Computed values

- Ba₂Zn₄Sn₃Si [P4mm, #99]: r²SCAN calculated density 6.22 g/cc, E_hull (compound itself excluded from the hull) 31 meV atom⁻¹, cohesion energy 2.83 eV per atom, total density of states (TDOS) at E_F 0.20 per eV per atom
- LiNbO₂ [P6₃/mmc, #194]: r²SCAN calculated density 5.75 g/cc, E_hull (compound itself excluded from the hull) -116 meV atom⁻¹, cohesion energy 6.03 eV per atom
- Ta₂BeB [P2₁/m, #11]: r²SCAN calculated density 13.20 g/cc, E_hull (compound itself excluded from the hull) -47 meV atom⁻¹, cohesion energy 7.11 eV per atom, total density of states (TDOS) at E_F 0.34 per eV per atom
- GdScO3 [Ibca]: r²SCAN calculated density 6.03 g/cc, E_hull (compound itself excluded from the hull) 63 meV atom⁻¹, cohesion energy 7.05 eV per atom; vs experimental value: GdScO3 (perovskite, Pnma): density = 6.638 g/cm³ (from unit-cell volume)
- chalcostibite-type CuSbSe₂: r2SCAN+D4 calculated density 6.05 g/cc, E_hull (compound itself excluded from the hull) -10 meV atom⁻¹
- Gd₂ZrO₅ [C2/c, #15]: r²SCAN calculated density 7.17 g/cc, E_hull (compound itself excluded from the hull) 64 meV atom⁻¹, cohesion energy 7.19 eV per atom
- Al2MoO6 [P42/mnm]: r2SCAN+rVV10 calculated density 4.76 g/cc, E_hull (compound itself excluded from the hull) 31 meV atom⁻¹, cohesion energy 6.17 eV per atom
- zircon-type HoCrO₄: r2SCAN+U calculated density 6.00 g/cc, E_hull (compound itself excluded from the hull) -6 meV atom⁻¹
- GdNi [Cmcm, #63]: r²SCAN calculated density 8.81 g/cc, E_hull (compound itself excluded from the hull) -26 meV atom⁻¹, cohesion energy 4.65 eV per atom, total density of states (TDOS) at E_F 0.69 per eV per atom; vs experimental value: density = 8705 kg/m³, or 8.705 g/cm³ (CrB type, polycrystal)
- MnFeAl4 [Cmmm], no spin: r²SCAN calculated density 4.76 g/cc, cohesion energy 3.86 eV per atom, total density of states (TDOS) at E_F 1.401 per eV per atom
- BaNi₂Si₂ [Cmcm, #63]: r²SCAN calculated density 5.23 g/cc, E_hull (compound itself excluded from the hull) -36 meV atom⁻¹, cohesion energy 4.73 eV per atom, total density of states (TDOS) at E_F 0.31 per eV per atom
- Nb₄AlC₂ [P6₃/mmc, #194]: r²SCAN calculated density 6.94 g/cc, E_hull (compound itself excluded from the hull) 59 meV atom⁻¹, cohesion energy 6.90 eV per atom, total density of states (TDOS) at E_F 0.57 per eV per atom